A Zn atom (bonded to 4 O; to 5 O without the defect; 2.79 Å from the defect) at an O vacancy (charge +2; the missing O was bonded to 2 In and 1 Zn; nearest metals In at 2.3 Å, In at 2.4 Å, Zn at 2.8 Å, In at 2.8 Å and In at 3.1 Å) in amorphous multicomponent oxide with In, Ga and Zn cations in a mole ratio of 2:1:2 was studied in r2SCAN meta-GGA (remark: not checked against measurements; a learned potential made the glass; without the cell's charged background, about 0.2 eV higher per unit of positive charge; with the core hole its sign may differ), where its initial-state Zn 1s core-level shift (CLS) from the mean Zn binding energy in the defect-free film equals 0.33 eV and its defect-induced initial-state shift in the Zn 1s binding energy of the same atom equals 0.43 eV.
A Zn atom (bonded to 5 O; 3.16 Å from the defect) at an O vacancy (charge 0; the missing O was bonded to 2 In and 1 Ga; nearest metals In at 1.5 Å, Ga at 1.7 Å, In at 2.5 Å, Zn at 3.2 Å and In at 3.5 Å) in amorphous InGaZnO4 of low density (5.53 g/cm³) was studied in r2SCAN meta-GGA (remark: not checked against measurements; a learned potential made the glass; with the core hole its sign may differ), where its initial-state Zn 1s core-level shift (CLS) from the mean Zn binding energy in the defect-free film equals -0.43 eV and its defect-induced initial-state shift in the Zn 1s binding energy of the same atom equals 0.03 eV.
Within r2SCAN meta-GGA, a Zn atom (bonded to 4 O; 3.49 Å from the defect) at interstitial H (charge -1; as H on metal; nearest metals Ga at 1.6 Å, Zn at 1.9 Å, Ga at 2.5 Å, Zn at 3.2 Å and Zn at 3.5 Å) in amorphous multicomponent oxide with In, Ga and Zn cations in a mole ratio of 1:3:6 (remark: not checked against measurements; a learned potential made the glass; usually not the lowest form at this charge; without the cell's charged background, about 0.2 eV higher per unit of positive charge; with the core hole its sign may differ) is found to have an initial-state Zn 1s core-level shift (CLS) from the mean Zn binding energy in the defect-free film of 0.31 eV and a defect-induced initial-state shift in the Zn 1s binding energy of the same atom of -0.22 eV.
Within r2SCAN meta-GGA, a Zn atom (bonded to 4 O; 2.57 Å from the defect) at an O vacancy holding one H (charge +1; as H on metal; the missing O was bonded to 1 In and 3 Zn; nearest metals Zn at 1.7 Å, In at 2.1 Å, Zn at 2.2 Å, Zn at 2.5 Å and Zn at 3.1 Å) in a-In-Zn-O (cation ratio In:Zn = 1:3) (remark: not checked against measurements; a learned potential made the glass; without the cell's charged background, about 0.2 eV higher per unit of positive charge; with the core hole its sign may differ) is found to have an initial-state Zn 1s core-level shift (CLS) from the mean Zn binding energy in the defect-free film of 0.04 eV and a defect-induced initial-state shift in the Zn 1s binding energy of the same atom of 0.27 eV.
A Zn atom (bonded to 4 O; 3.49 Å from the defect) at interstitial H (charge -1; as H on metal; nearest metals Ga at 1.5 Å, Ga at 2.3 Å, Zn at 2.5 Å, Zn at 3.0 Å and Ga at 3.1 Å) in amorphous multicomponent oxide with In, Ga and Zn cations in a mole ratio of 1:1:4 was studied in r2SCAN meta-GGA (remark: not checked against measurements; a learned potential made the glass; usually not the lowest form at this charge; without the cell's charged background, about 0.2 eV higher per unit of positive charge; with the core hole its sign may differ), where its initial-state Zn 1s core-level shift (CLS) from the mean Zn binding energy in the defect-free film equals 0.13 eV and its defect-induced initial-state shift in the Zn 1s binding energy of the same atom equals 0.06 eV.
Within r2SCAN meta-GGA, a Zn atom (bonded to 4 O; 2.59 Å from the defect) at interstitial H (charge -1; as H on metal; nearest metals In at 1.9 Å, In at 2.3 Å, Zn at 2.6 Å, Zn at 2.9 Å and In at 3.2 Å) in a-In-Zn-O (cation ratio In:Zn = 5:1) (remark: not checked against measurements; a learned potential made the glass; usually not the lowest form at this charge; without the cell's charged background, about 0.2 eV higher per unit of positive charge; with the core hole its sign may differ) is found to have an initial-state Zn 1s core-level shift (CLS) from the mean Zn binding energy in the defect-free film of -0.09 eV and a defect-induced initial-state shift in the Zn 1s binding energy of the same atom of 0.02 eV.
A Zn atom (bonded to 4 O; 3.73 Å from the defect) at an O vacancy holding one H (charge -1; as H on metal; the missing O was bonded to 4 Zn; nearest metals Zn at 1.4 Å, Zn at 1.6 Å, Zn at 1.8 Å, Zn at 2.2 Å and Zn at 3.6 Å) in a-Ga-Zn-O (cation ratio Ga:Zn = 1:5) was studied in r2SCAN meta-GGA (remark: not checked against measurements; a learned potential made the glass; metals trap two of the electrons, and in HSE06 such forms are almost never as stable as charge +1; without the cell's charged background, about 0.2 eV higher per unit of positive charge; with the core hole its sign may differ), where its initial-state Zn 1s core-level shift (CLS) from the mean Zn binding energy in the defect-free film equals 0.05 eV and its defect-induced initial-state shift in the Zn 1s binding energy of the same atom equals -0.05 eV.
A Zn atom (neighbours O at 1.95, 1.99, 2.02 and 2.04 Å; nearest metal Ga at 3.11 Å) in amorphous multicomponent oxide with In, Ga and Zn cations in a mole ratio of 5:1:6 (pristine structure from quench run 4) was studied in r2SCAN meta-GGA (remark: not checked against measurements; a learned potential made the glass), where its initial-state Zn 1s core-level shift (CLS) from the mean Zn binding energy in the defect-free film equals -0.32 eV.
Within r2SCAN meta-GGA, a Zn atom (bonded to 4 O; 2.59 Å from the defect) at interstitial H (charge -1; as a hydroxyl; nearest metals Zn at 2.6 Å, In at 2.7 Å, In at 2.8 Å, In at 3.0 Å and Ga at 3.2 Å) in amorphous In-Ga-Zn oxide (In:Ga:Zn = 2:2:1) (remark: not checked against measurements; a learned potential made the glass; metals trap two of the electrons, and in HSE06 such forms are almost never as stable as charge +1; includes a lasting rearrangement of the glass; without the cell's charged background, about 0.2 eV higher per unit of positive charge; with the core hole its sign may differ) is found to have an initial-state Zn 1s core-level shift (CLS) from the mean Zn binding energy in the defect-free film of -0.28 eV and a defect-induced initial-state shift in the Zn 1s binding energy of the same atom of -0.15 eV.
A Zn atom (bonded to 4 O; 3.25 Å from the defect) at interstitial H (charge -1; as a hydroxyl; nearest metals Zn at 2.5 Å, Zn at 2.7 Å, Zn at 2.8 Å, Ga at 2.9 Å and Ga at 3.0 Å) in a-Ga-Zn-O (cation ratio Ga:Zn = 1:2) was studied in r2SCAN meta-GGA (remark: not checked against measurements; a learned potential made the glass; it may ionize in a larger cell; metals trap two of the electrons, and in HSE06 such forms are almost never as stable as charge +1; without the cell's charged background, about 0.2 eV higher per unit of positive charge; with the core hole its sign may differ), where its initial-state Zn 1s core-level shift (CLS) from the mean Zn binding energy in the defect-free film equals -0.26 eV and its defect-induced initial-state shift in the Zn 1s binding energy of the same atom equals -0.07 eV.
A Zn atom (with a share of the trapped electrons; neighbours O at 1.93, 2.03 and 2.17 Å; nearest metal Zn at 2.41 Å; 2.7 Å from the defect) at interstitial H (charge -1; as a hydroxyl; nearest metals Zn at 2.3 Å, Zn at 2.4 Å, Zn at 2.5 Å, In at 2.5 Å and Zn at 2.7 Å) in amorphous multicomponent oxide with In, Ga and Zn cations in a mole ratio of 2:1:3 was studied in r2SCAN meta-GGA (remark: not checked against measurements; a learned potential made the glass; it may ionize in a larger cell; metals trap two of the electrons, and in HSE06 such forms are almost never as stable as charge +1; includes a lasting rearrangement of the glass; without the cell's charged background, about 0.2 eV higher per unit of positive charge; with the core hole its sign may differ), where its initial-state Zn 1s core-level shift (CLS) from the mean Zn binding energy in the defect-free film equals 0.74 eV and its defect-induced initial-state shift in the Zn 1s binding energy of the same atom equals 0.45 eV.
Within r2SCAN meta-GGA, a Zn atom (bonded to 4 O; 3.52 Å from the defect) at an O vacancy holding one H (charge -1; as H on metal; the missing O was bonded to 3 In; nearest metals In at 2.1 Å, In at 2.1 Å, In at 2.3 Å, In at 3.5 Å and Zn at 3.5 Å) in a-In-Zn-O (cation ratio In:Zn = 1:5) (remark: not checked against measurements; a learned potential made the glass; it may ionize in a larger cell; metals trap two of the electrons, and in HSE06 such forms are almost never as stable as charge +1; without the cell's charged background, about 0.2 eV higher per unit of positive charge; with the core hole its sign may differ) is found to have an initial-state Zn 1s core-level shift (CLS) from the mean Zn binding energy in the defect-free film of 0.62 eV and a defect-induced initial-state shift in the Zn 1s binding energy of the same atom of 0.06 eV.
A Zn atom (bonded to 4 O; 3.21 Å from the defect) at an O vacancy (charge 0; the missing O was bonded to 1 In and 2 Ga; nearest metals Ga at 1.6 Å, Ga at 1.6 Å, In at 2.1 Å, Zn at 3.2 Å and In at 3.2 Å) in amorphous multicomponent oxide with In, Ga and Zn cations in a mole ratio of 2:1:1 was studied in r2SCAN meta-GGA (remark: not checked against measurements; a learned potential made the glass; with the core hole its sign may differ), where its initial-state Zn 1s core-level shift (CLS) from the mean Zn binding energy in the defect-free film equals 0.16 eV and its defect-induced initial-state shift in the Zn 1s binding energy of the same atom equals -0.03 eV.
Within r2SCAN meta-GGA, a Zn atom (bonded to 5 O; 2.64 Å from the defect) at interstitial H (charge +1; as a hydroxyl; nearest metals Zn at 2.4 Å, Zn at 2.6 Å, Zn at 2.9 Å, In at 2.9 Å and In at 3.4 Å) in amorphous multicomponent oxide with In, Ga and Zn cations in a mole ratio of 1:1:2 (remark: not checked against measurements; a learned potential made the glass; without the cell's charged background, about 0.2 eV higher per unit of positive charge; with the core hole its sign may differ) is found to have an initial-state Zn 1s core-level shift (CLS) from the mean Zn binding energy in the defect-free film of 0.38 eV and a defect-induced initial-state shift in the Zn 1s binding energy of the same atom of 0.33 eV.
Within r2SCAN meta-GGA, a Zn atom (bonded to 4 O; 3.30 Å from the defect) at an O vacancy holding one H (charge +1; as H on metal; the missing O was bonded to 3 In and 1 Zn; nearest metals Zn at 2.0 Å, In at 2.2 Å, In at 2.5 Å, In at 2.5 Å and In at 3.6 Å) in amorphous In-Ga-Zn oxide (In:Ga:Zn = 3:1:2) (remark: not checked against measurements; a learned potential made the glass; without the cell's charged background, about 0.2 eV higher per unit of positive charge; with the core hole its sign may differ) is found to have an initial-state Zn 1s core-level shift (CLS) from the mean Zn binding energy in the defect-free film of 0.15 eV and a defect-induced initial-state shift in the Zn 1s binding energy of the same atom of 0.06 eV.
Within r2SCAN meta-GGA, a Zn atom (bonded to 4 O; 3.11 Å from the defect) at interstitial H (charge -1; as H on metal; nearest metals Zn at 1.8 Å, In at 1.9 Å, Ga at 2.9 Å, Zn at 3.1 Å and In at 3.1 Å) in amorphous multicomponent oxide with In, Ga and Zn cations in a mole ratio of 3:2:1 (remark: not checked against measurements; a learned potential made the glass; usually not the lowest form at this charge; without the cell's charged background, about 0.2 eV higher per unit of positive charge; with the core hole its sign may differ) is found to have an initial-state Zn 1s core-level shift (CLS) from the mean Zn binding energy in the defect-free film of -0.30 eV and a defect-induced initial-state shift in the Zn 1s binding energy of the same atom of 0.27 eV.
Within r2SCAN meta-GGA, a Zn atom (bonded to 4 O; 2.97 Å from the defect) at interstitial H (charge -1; as a hydroxyl; nearest metals Zn at 2.4 Å, Ga at 2.5 Å, Zn at 3.0 Å, In at 3.2 Å and Ga at 3.3 Å) in amorphous multicomponent oxide with In, Ga and Zn cations in a mole ratio of 4:2:3 (remark: not checked against measurements; a learned potential made the glass; it may ionize in a larger cell; metals trap two of the electrons, and in HSE06 such forms are almost never as stable as charge +1; includes a lasting rearrangement of the glass; without the cell's charged background, about 0.2 eV higher per unit of positive charge; with the core hole its sign may differ) is found to have an initial-state Zn 1s core-level shift (CLS) from the mean Zn binding energy in the defect-free film of -0.26 eV and a defect-induced initial-state shift in the Zn 1s binding energy of the same atom of -0.17 eV.
Within r2SCAN meta-GGA, a Zn atom (bonded to 4 O; 3.18 Å from the defect) at an O vacancy (charge +2; the missing O was bonded to 1 In and 2 Ga; nearest metals In at 1.8 Å, Ga at 2.1 Å, Ga at 2.9 Å, Zn at 3.2 Å and Ga at 3.3 Å) in amorphous multicomponent oxide with In, Ga and Zn cations in a mole ratio of 1:2:1 (remark: not checked against measurements; a learned potential made the glass; without the cell's charged background, about 0.2 eV higher per unit of positive charge; with the core hole its sign may differ) is found to have an initial-state Zn 1s core-level shift (CLS) from the mean Zn binding energy in the defect-free film of 0.37 eV and a defect-induced initial-state shift in the Zn 1s binding energy of the same atom of 0.41 eV.
A Zn atom (neighbours O at 1.95, 1.98 and 2.12 Å; H at 1.63 Å; nearest metal In at 2.95 Å; 1.63 Å from the defect) at an O vacancy holding one H (charge +1; as H on metal; the missing O was bonded to 1 In and 3 Zn; nearest metals Zn at 1.9 Å, Zn at 2.0 Å, Zn at 2.1 Å, Zn at 2.7 Å and In at 3.0 Å) in amorphous In-Zn oxide (In:Zn = 1:1) was studied in r2SCAN meta-GGA (remark: not checked against measurements; a learned potential made the glass; includes a lasting rearrangement of the glass; without the cell's charged background, about 0.2 eV higher per unit of positive charge; with the core hole its sign may differ), where its initial-state Zn 1s core-level shift (CLS) from the mean Zn binding energy in the defect-free film equals 0.57 eV and its defect-induced initial-state shift in the Zn 1s binding energy of the same atom equals 0.58 eV.